DFT results

formula & space group & system & functional & remark & result \\
\hline
gas-phase reaction Si(SiMe3)Cl3 → SiCl3 + SiMe3 & - & - & a collision-limit estimate on PBE0-D3(BJ) & not checked against measurements & upper limit of log10 k∞ (k∞ in s⁻¹) at 200 °C -17.5; upper limit of log10 k∞ (k∞ in s⁻¹) at 300 °C -11.0; upper limit of log10 k∞ (k∞ in s⁻¹) at 400 °C -6.5 \\
Pd–La pair (neutral atoms, isolated) & - & pair energy minus the sum of the isolated-atom energies, lowest state found & scalar-relativistic MP2 & not checked against measurements & V(r = 0.6 Å) 1937.3 eV; V(r = 0.7 Å) 1120.9 eV; V(r = 0.8 Å) 691.2 eV; V(r = 0.9 Å) 429.4 eV; V(r = 1 Å) 263.3 eV; V(r = 1.1 Å) 161.2 eV \\
bare Mo(110) & - & reaction C3H9Si* + H2 → C3H10Si + H* at a full inhibitor layer of chlorotrimethylsilane (bound by SiMe3Cl → SiC3H9* + Cl*; 2.0 per nm²), 1.54 nm² cell & r²SCAN+rVV10 & this method missed its lab check on layers' densities and losses & energy of the separated products relative to the separated reactants 0.48 eV \\
gaseous AlMeCl⁺ & - & singlet, cation of: chloro(methyl)aluminium & ωB97X-D3(BJ) & - & net atomic charge of aluminum in the Hirshfeld scheme 0.95 e; Hirshfeld partial charge on the methyl (Me) ligand 0.07 e; net atomic charge of chlorine in the Hirshfeld scheme -0.02 e \\
C–Au pair (neutral atoms, isolated) & - & CM-frame energies, classical scattering off the repulsive wall of the lowest electronic state found & scalar-relativistic PBE0 & not checked against measurements & MTCS at 100 eV 2.69 Å²; MTCS at 300 eV 1.65 Å²; MTCS at 1000 eV 0.840 Å²; MTCS at 3000 eV 0.391 Å² \\
amorphous InZnO_x (In/Zn = 1/1) & - & In atom (neighbours O at 2.11, 2.12, 2.14, 2.15 and 2.16 Å; nearest metal Zn at 3.19 Å; 2.42 Å from the defect) at interstitial H (charge +1; as a hydroxyl; nearest metals Zn at 2.2 Å, Zn at 2.3 Å, In at 2.4 Å, Zn at 2.8 Å and In at 2.9 Å) & DFT-r2SCAN & not checked against measurements; a learned potential made the glass; without the cell's charged background, about 0.2 eV higher per unit of positive charge; with the core hole its sign may differ & In 1s BE shift (initial state only) vs. mean In BE of the defect-free film 0.01 eV; initial-state In 1s core-level binding energy shift relative to the same atom in the defect-free structure 0.42 eV \\
one Fe atom on free-standing graphene with a Stone-Wales defect & - & - & HSE06+rVV10 on r²SCAN+rVV10 geometries & the same calculation in r2SCAN+rVV10 missed its lab check & maximum binding energy over all sites, relative to the free atom (positive = bound) 0.93 eV; transition-state energy for penetration relative to the free atom 3.17 eV; relative energy of the deepest site (zero: adatom on pristine sheet) -0.79 eV; energy change from an adatom on the pristine sheet to the transition state for crossing the sheet 3.31 eV \\
Br/Si(100)-(2×1) (two Br per dimer, one on each atom) & - & one impact of a neutral 15 eV Ar atom, incident along the normal, aimed at a point 0.1 Å from the middle of the widest gap between the top atoms, on a line that passes 1.90 Å from Si 1.2 Å below the top and 0.15 Å from Si 2.5 Å below the top, slab at 0 K, at the moment of the greatest force on the projectile & r²SCAN molecular dynamics & the total energy wasn't well conserved; one trajectory, not a mean & kinetic energy of the projectile 3.54 eV \\
gaseous RuO2H2 & - & name: dihydridodioxoruthenium & ωB97M-V//ωB97X-D3(BJ) & not checked against measurements; the double hybrid and the other functionals disagree & IE_v 11.21 eV \\
reaction TaBr* + H* → Ta* + HBr* on Si-terminated TaSi$_{2}$(10$\bar{1}$2) & - & - & optB88-vdW//rev-vdW-DF2 & this method puts whole depositions too far uphill & reaction energy for separately adsorbed reactants and products 2.73 eV \\
CH$_{3}$F adsorbed on the Al/Ni-terminated NiAl(110) surface & - & - & rev-vdW-DF2 & this method missed its lab check on binding energies & harmonic Gibbs free energy of adsorption at 10 Pa and 200 °C 0.77 eV; harmonic Gibbs free energy of adsorption at 10 Pa and 300 °C 0.97 eV; harmonic Gibbs free energy of adsorption at 10 Pa and 400 °C 1.16 eV \\
InGaZnO$_{4}$ in the amorphous phase & - & O atom (bonded to 1 Ga and 2 Zn; 3.01 Å from the defect) at an O vacancy holding two H (charge 0; as two H on metals; the missing O was bonded to 1 In, 1 Ga and 1 Zn; nearest metals Ga at 1.8 Å, Zn at 2.2 Å, In at 2.3 Å, Zn at 2.8 Å and Ga at 3.6 Å) & LAK on r²SCAN geometries & such values missed their lab check; a learned potential made the glass; includes a lasting rearrangement of the glass & C_Q(¹⁷O) 4.22 MHz \\
Cu & Fm-3m & V on Cu's site at the coherent twin boundary on (111) & RPBE on r²SCAN geometries & not checked against measurements & segregation energy at the site closest to the fault plane (negative = bound) 0.025 eV; minimum segregation energy among sites near the fault, negative if attractive -0.001 eV \\
La$_{2}$Ni$_{2}$Zn & Immm & crystal structure from r²SCAN, cell edges a, b, c in order of increasing length & HSE06 + Boltzmann transport with a constant mean free path & the same calculation in r2SCAN missed its lab check; a component's sign depends on the scattering that is assumed & ordinary Hall effect (OHE) coefficient in a weak a-axis magnetic field at 295 K (negative for electrons) 1.00 ×10⁻¹⁰ m³/C; ordinary Hall effect (OHE) coefficient in a weak b-axis magnetic field at 295 K (negative for electrons) 3.44 ×10⁻¹⁰ m³/C; ordinary Hall coefficient R$_{0}$ in the low-field limit (T = 295 K, H ∥ c, negative for electrons) 1.20 ×10⁻¹⁰ m³/C; directional mean of the ordinary Hall coefficient for ω$_{cτ}$ ≪ 1 at 295 K (R$_{H}$ < 0 for electrons) 1.88 ×10⁻¹⁰ m³/C \\
Hf$_{2}$NiP & P2$_{1}$/m & relaxed using the r2SCAN functional, b the shortest axis and c the longest & PBEsol + Boltzmann transport with a constant mean free path & the same calculation in r2SCAN missed its lab check; so anisotropic that a polycrystal's value can lie far from the mean & apparent carrier concentration from the magnitude of the mean Hall coefficient at 295 K 7.07 ×10²² cm⁻³; Hall mobility μ$_{H}$ at 295 K per nanometer of mean free path 0.509 cm²/(V s) \\
ditantalum nitride & P$\bar{3}$m1 & B randomly substituted for N, c = 12.1/100 per lattice site, or 36% relative to N sites only & LDA on PBEsol geometries & - & density of states at the Fermi level 0.34 states/(eV atom) \\